Calculated properties

[hybrid DFT (HSE06)] BeSiN2 [Pca21]: formation enthalpy = -1.31 eV/atom
[DFT (r2SCAN)] orthorhombic LiO3Re [Pnma]: formation enthalpy = -1.85 eV/atom